Simulation summary

With DD-RSH-CAM, we obtain for Cu substituting for Zn (site 3 of 5) in MgZn5O6 in Pm (1 in 10) a calculated energy gap between occupied and unoccupied states of 4.238 eV, a net magnetic moment of the simulation cell (spin only) of 1 μ_B and a maximum atom-resolved spin moment of 0.908 μ_B.

With TM, we obtain for BaPdP in I41md (remark: doubtful: it includes the strain energy of another functional's geometry) a formation energy from the elements of -0.89 eV per atom.

With MS2, we obtain for PbSi3C2Ge2 in No. 42 a N(E) within ~0.4 eV of EF of 0.266 states/eV per atom.

With DFT (r2SCAN), we obtain for In substituting for Mn in Tl2MnSnCl6 in R-3 (1 in 4) (remark: not the ground state; doubtful: the moment doesn't fit the electron count, so bands are partly filled on this k-mesh) a net magnetic moment of the simulation cell (spin only) of 15 μ_B and a maximum atom-resolved spin moment of 4.523 μ_B.

Calculations on the (10-10) Ti2InN surface in No. 194 (13.2 Å slab) with DFT-PBEsol yield a surface energy per unit area of 2.39 J/m2.

With MACE-MPA-0 (machine-learned potential), we obtain for ordered Fe2CoSi0.75Ge0.25 in No. 215 a modulus of rigidity (Hill average) of 93.78 GPa, an aggregate Young's modulus Y (VRH) of 245.9 GPa, an ω_max(Γ) of the simulation cell of 334.9 cm-1, a mixing energy relative to Fe2CoGe and Fe2CoSi in the F-43m structure of 2.926 meV per atom, a νH of 0.311 and a polycrystalline longitudinal sound velocity of 6.655 km/s.

With r²SCAN+D4, we obtain for Mg2CdS2Se in No. 36 a me* of 0.24 mₑ.

Calculations on ordered In0.25Al0.75As0.5Sb0.5 in No. 156 with MACE-MPA-0 (machine-learned potential) yield a formation energy from the elements of -0.23 eV per atom.